Calculated properties

| crystal | space group | method | remark | mh* (harmonic average over directions) [m_e] |
|---|---|---|---|---|
| rhombohedral Na2PdCl6 | R-3 | rVV10 | doubtful | 1.306 |
| trigonal Cs2MgCrH6 | P-3m1 | SCAN+rVV10 | doubtful | 3.285 |